Calculated properties

Q: What does r²SCAN+rVV10 give for Al-doped monoclinic HfO2 (P21/c) with Al on 6.25% of cation sites and charge-compensating vacancies on 1.56% of O sites (clamped to the polar phase's (111) plane at -2% biaxial strain, in its own lowest orientation, one quasi-random Hf30Al2O63 cell) (remark: the monoclinic phase is strongly distorted)?
A: The effective coordination number around Al is 5.0, the average bond length of Al is 1.896 Å, the effective coordination number around Hf is 6.3, the average bond length of Hf is 2.103 Å, the effective coordination number around O is 3.2 and the average bond length of O is 2.091 Å.

Q: What does transition-state theory on optB88-vdW//r²SCAN+rVV10 give for the reaction O-H* + SiHCl3 → O-SiHCl2* + HCl on methylated amorphous SiO2 with 2.8 Si-CH3/nm² and 1.4 OH/nm² (model of SiOCH) (1.45 nm² cell, gas at 10 Pa) (remark: r2SCAN+rVV10 missed its lab check on sticking probabilities; a higher saddle may lie on the way; one patch of a glass that a learned potential made; the slab may have a lower form)?
A: The activation energy for reaction out of the adsorbed state from the Arrhenius equation at 250 °C is 0.92 eV, the lg(k/s⁻¹) for the reaction starting from the adsorbed state, 250 °C is 2.4, the log10(k_rev/s⁻¹) at 250 °C is -0.4 and the log10 γ (γ = reaction probability per collision) at 250 °C is -8.4.

Task: estimate the scalar-relativistic LDA result for an isolated system of one neutral manganese atom and one neutral tin atom (lowest electronic state found, spin-unrestricted) (remark: unlike r2SCAN's).
Answer: 2M_S at R = 1 Å 3, 2M_S at R = 1.2 Å 1, 2M_S at R = 1.4 Å 1, 2M_S at R = 1.5 Å 3 and 2M_S at R = 1.6 Å 3

Task: estimate the transition-state theory on PBEsol result for a single Rh adatom at a B step (with a triangular microfacet), with Mn in every second site of its edge, of Rh(111) (remark: the same calculation in r2SCAN+rVV10 missed its lab check on barriers; the adatom is metastable, as it's lower once it enters or rearranges the surface; the added element's arrangement is assumed; the prefactor is assumed, and may be tenfold off; only a scale, as the barrier is under 3 kT).
Answer: Γ_ex per path for step descent at 25 °C 3.5e+11 s⁻¹, Γ_ex per path for step descent at 100 °C 5e+11 s⁻¹, Γ_ex per path for step descent at 250 °C 7.7e+11 s⁻¹ and Γ_ex per path for step descent at 400 °C 9.8e+11 s⁻¹

Q: What does rev-vdW-DF2 give for the reaction chain-C6* → CCCC* + C2* on Mo(110) (chain-C6: a chain of bare carbon atoms)?
A: The d(C–C) at the saddle point for the bond being cleaved is 1.93 Å, the abs(ν_imag) at the TS, rigid slab is 339 cm-1, the q_ads(TS), net Bader charge is -3.27 e and the zero-point energy correction to the forward activation energy is -0.06 eV.

Task: estimate the r²SCAN+rVV10 result for few-layer MoS2 (7 layers, AbA BcB CaC AbA BcB CaC AbA stacking order) (sites lettered from the bottom, anions in capitals) (remark: not checked against measurements).
Answer: ΔV (electrostatic potential averaged over atomic sites, layer 2 − layer 1, counted from the bottom) -46.6 mV, Δn_e transferred upwards from layer 1 to layer 2 1.67 ×10¹² cm⁻², ΔV (electrostatic potential averaged over atomic sites, layer 3 − layer 2, counted from the bottom) -56.0 mV, Δn_e transferred upwards from layer 2 to layer 3 1.77 ×10¹² cm⁻², ΔV (electrostatic potential averaged over atomic sites, layer 4 − layer 3, counted from the bottom) -56.8 mV and Δn_e transferred upwards from layer 3 to layer 4 1.78 ×10¹² cm⁻²

Q: What does ωB97M-V//ωB97X-D3(BJ) give for the product complex of the gas-phase abstraction Pt(CH3)2(cod) + OH → Pt(CH2)(CH3)(cod) + H2O (doublet; cod: 1,5-cyclooctadiene) (remark: not checked against measurements)?
A: The enthalpy relative to the separated reactants at 298 K is -109.5 kJ mol⁻¹.

Task: estimate the rev-vdW-DF2//r²SCAN+rVV10 result for the reaction 1/2 F2(g) → F(surface) on initially clean Al(110) after adsorption of 26.7 F atoms per nm² (0.90 nm² cell) (remark: r2SCAN+rVV10 missed its lab check; a rebuilt layer, which a real surface needn't reach).
Answer: average reaction energy from zero to this coverage -4.69 eV and mean reaction energy between 17.8 nm⁻² and this coverage -4.84 eV

Task: estimate the ωB97X-D3(BJ) result for gaseous In(O2CH)3 (name: tris(formato)indium).
Answer: E_ZPE 1.969 eV

Task: estimate the r²SCAN+rVV10 result for AlMe2Cl adsorbed on graphite(0001) (coverage 0.77 per nm², intact) (remark: not checked against measurements).
Answer: adsorption energy referenced to half a gas-phase [AlMe2Cl]2 molecule 0.16 eV

Task: estimate the r²SCAN+rVV10 result for the clean (10-10) surface of AlN following HCl adsorption to a coverage of 9.7 molecules/nm² (0.93 nm² cell) (remark: a rebuilt layer, which a real surface needn't reach).
Answer: n_bb,broken per simulation cell 3

Q: What does DFT (r2SCAN) give for a free-standing [010] NW (diameter 0.58 nm) of RhSi (rhodium monosilicide) [Pnma, No. 62] (6 atoms per repeat, as Rh3Si3)?
A: The density of states at the Fermi level is 0.512 states/(eV atom).

Q: What does scalar-relativistic r²SCAN give for an isolated system of one neutral calcium atom and one neutral technetium atom (lowest electronic state found)?
A: The ε_HOMO(R = 0.6 Å) is -3.99 eV, the ε_HOMO(R = 0.7 Å) is -3.85 eV, the ε_HOMO(R = 0.8 Å) is -4.01 eV, the ε_HOMO(R = 0.9 Å) is -4.69 eV, the ε_HOMO(R = 1 Å) is -5.27 eV and the ε_HOMO(R = 1.1 Å) is -4.87 eV.

Task: estimate the ωB97X-D3(BJ) result for gaseous Sn(tBu)(NMe2)3 (name: (tert-butyl)tris(dimethylamido)tin).
Answer: E_ZPE 10.028 eV

Q: What does rev-vdW-DF2//r²SCAN+rVV10 give for the etch step (*O)2(*SiH)SiF + HF(g) + H2O(g) → (*O)2SiF2 + *SiH2 + H2O(g) (HF breaking the Si-Si dimer bond, with H2O as the proton's relay; O inserted in two of its back bonds) on Si(100)-(2×1), with one H on each dimer atom (1.18 nm² cell) (remark: not checked against measurements)?
A: The co-adsorption energy of both molecules before reaction (negative if bound) is -0.75 eV, the energy of reaction between the separated reactants and the separated products is -1.82 eV, the reaction energy to the adsorbed products, referenced to the separated reactants, excluding desorption is -2.00 eV and the E_des(product) is 0.18 eV.

Q: What does rev-vdW-DF2//r²SCAN+rVV10 give for the reaction O-H* + Hf(NMe2)4 → O-Hf(NMe2)3* + HNMe2 (Hf(NMe2)4 = tetrakis(dimethylamido)hafnium) at a full inhibitor layer of acetylacetone (enol) (bound by Hacac + OH* → C5H7O2* + H2O; 3.6 per nm²), less one molecule per cell, on amorphous Al2O3 with 7.2 OH/nm² (1.11 nm² cell) (remark: not checked against measurements; an unconfirmed saddle; one patch of a glass that a learned potential made; the slab has a lower form)?
A: The E_TS relative to the separated reactants is 0.89 eV and the activation barrier relative to the adsorbed state is 1.50 eV.